Calculated properties

An In atom (bonded to 2 C, and to F of the surface) of intact adsorbed InMe3 on AlN(0001), with three F for every four top Al atoms (coverage 1.00 per nm²) was studied in r²SCAN on r²SCAN+rVV10 geometries (remark: the slab has an unscreened polarization field; partly dissociated, with a bond stretched by over 18%; at best metastable, as a reacted form is lower; a bond of the surface opens), where its Q_Bader of In (ground state) equals 1.39 e, its final-state partial charge on In from Bader analysis, including the charge of the core hole equals 1.78 e and its adsorbate Bader electron gain in the core-hole state (overstates charge transfer) equals 0.17.

indium interstitial in amorphous Ru70Ta30 (starting positions at the largest voids, after relaxation, mean over sites) was studied in r2SCAN (remark: a learned potential made the glass), where its Bader charge of In at the transition state of the easiest hop equals 0.34 e, its QTAIM atomic volume of In at the saddle point of the hop with the smallest migration barrier equals 15.9 Å3, its magnetic moment of In at the saddle point of the lowest-barrier hop equals 0 μB and its d_NN(In) at the saddle point of the lowest-barrier hop equals 2.60 Å.

Within r2SCAN, In_W substitutional defect in amorphous W50Si20N30 (mean value over the sites sampled) (remark: a learned potential made the glass) is found to have a Bader charge on the In atom of 0.77 e, a volume of the Bader basin of In of 15.4 Å3, a magnetic moment on In of 0 μB and a nearest-neighbor distance of In of 2.19 Å.

An In atom (in CH4InO; bonded to O and C, and to 2 O of the surface) of the adsorbed product of the step O-InMe2* + H2O → O-InMe(OH)* + CH4 (earlier: InMe3 binds at O-H and loses Me as CH4) on hydroxylated bixbyite In2O3(111), with 3.4 bridging OH per nm² (coverage 0.56 per nm²) was studied in r²SCAN on r²SCAN+rVV10 geometries (remark: the product may have lower forms), where its Q_Bader of In (ground state) equals 1.60 e, its final-state partial charge on In from Bader analysis, including the charge of the core hole equals 2.03 e and its adsorbate Bader electron gain in the core-hole state (overstates charge transfer) equals 0.29.